Calculated properties

Calculations on AgZn2AlO4 (Pmn21) with r2SCAN meta-GGA yield a formation energy of -1.8 eV per atom.

Calculations on RhFe₂ (Cmcm) with r2SCAN meta-GGA yield a bulk modulus of 201 GPa.

Calculations on the (001) surface of La2Pd4Cu3 (C2/m) with the study of adsorption in HSE06+D4 (starting from r2SCAN's structures) yield an adsorption energy of H by HSE06+D4 of -0.80 eV, an adsorption energy of CO by HSE06+D4 of -1.272 eV and an adsorption energy of H less that of CO by HSE06+D4 of 0.47 eV.

Calculations on AgGa15Bi8P8 (C2) with r2SCAN+rVV10 yield a volume of 25 Å³ per atom.

With r2SCAN meta-GGA, we obtain for Nb18Ga11Bi (C2) a shear modulus of 97 GPa and a Young's modulus of 247 GPa.

With HSE06 hybrid DFT, we obtain for Mo₃Ba₆SeO₁₈ (R3) a formation energy of -2.4 eV per atom.

With r2SCAN meta-GGA, we obtain for Sr17MnCu18P18 (P3m1) (remark: the magnetic order is undecided) a magnetic moment of 0.0 μB per atom.

With r2SCAN meta-GGA, we obtain for the Cd₃Pd(001) surface (I4/mmm) a work function of 3.8 eV.

Calculations on CaKBr₃ (Cmcm) with r2SCAN meta-GGA yield a density of 3.28 g/cm³, an energy above competing phases of -12 meV/atom and a cohesive energy of 3.59 eV/atom.

Calculations on the AlAgPd₂(110) surface (Fm3̄m) with r2SCAN meta-GGA yield a surface energy of 1.3 J/m².

Calculations on C15b Laves phase Ni₄MgCa with r2SCAN meta-GGA yield a volume of 14 Å³ per atom.

Calculations on a dilute Pt impurity in Hf₃CN₂ (Immm) with r2SCAN meta-GGA yield a heat of solution of Pt of 2.50 eV, a heat of solution of Pt at saturation of 3.35 eV and a change of volume by one atom of Pt of 17.4 Å³.

With r2SCAN+rVV10, we obtain for InCdAsS (Pca2₁) a bulk modulus of 60 GPa.

Calculations on the InScTe₃(010) surface (Cmc2₁) with band alignment in G0W0 (on r2SCAN's bands) yield an ionisation energy by G0W0 of 5.99 eV and an electron affinity by G0W0 at the most stable face of 4.65 eV.

Calculations on Al₂₃B₅₀ (P1̄) with r2SCAN meta-GGA yield a bulk modulus of 195 GPa.

With r2SCAN meta-GGA, we obtain for LaSbO₄ (P2₁/c) an electronic permittivity by r2SCAN of 3.79.

With r2SCAN+rVV10, we obtain for Ba₃P₄ (Fdd2) a formation energy of -1.2 eV per atom.

Calculations on RbB₆ (Pm3̄m) with r2SCAN meta-GGA yield a volume of 11 Å³ per atom.

Calculations on Zr₄CN₃ (C2/m) with r2SCAN meta-GGA yield a density of 7.06 g/cm³, an energy above competing phases of 1 meV/atom, a cohesive energy of 7.34 eV/atom and a states at Fermi level of 0.30 per eV per atom.

With r2SCAN meta-GGA, we obtain for Zn₂AgBO₄ (Pmn2₁) a bulk modulus of 164 GPa.

Calculations on In₃PtK (I4mm) with r2SCAN+rVV10 yield a bulk modulus of 45 GPa.

Calculations on BiY₂ (I4/mmm) with r2SCAN meta-GGA yield a volume of 30 Å³ per atom.

With r2SCAN, against HSE06's band edges, we obtain for Ir_{Si} in 3C-SiC a defect's donor level, below the conduction-band bottom of 0.22 eV and a defect's deepest level, from the nearer band edge of 0.22 eV.

With r2SCAN meta-GGA, we obtain for BiZr₅ (Cmmm) a bulk modulus of 94 GPa.

With r2SCAN meta-GGA, we obtain for magnesiochromite (Cr₂MgO₄) a formation energy of -2.6 eV per atom. In experiments on it, the formation enthalpy is -1771.1 kJ/mol (spinel, 298 K).

With r2SCAN meta-GGA, we obtain for Hᵢ in beta-Ni₄Mo (remark: in a cell of 15 atoms) a binding energy of one added H atom of 0.00 eV and a volume that one added H atom takes up of 2.1 Å³.

Calculations on Cd2GeSiAs4 (I-4) with r2SCAN+rVV10 yield a surface energy of the lowest termination of the easiest face of 0.71 J/m².

Calculations on Pb₃Gd₅ (P6₃/mcm) with r2SCAN+rVV10 yield a largest atomic moment of 7.40 μB, a magnetisation of 1.85 T, a size of the spin polarisation at Fermi level of 78 % and a lead of parallel spins over the best other order of 31 meV per magnetic atom.

Calculations on the SnSc₅Te₅(010) surface (C2/m) with RPBE yield an adsorption energy of H by RPBE of 0.43 eV.

Calculations on the GaAg₂Sr(101) surface (Pnma) with r2SCAN meta-GGA yield a work function of 2.6 eV.

With r2SCAN meta-GGA, we obtain for the (20-21) surface of SmRh3Si2 (P6/mmm) a work function of 4.2 eV.

Calculations on W₁₂Sc₁₁BiO₄₈ (P2/m) with r2SCAN+U (remark: with spin-orbit coupling) yield an energy above competing phases of 27 meV/atom.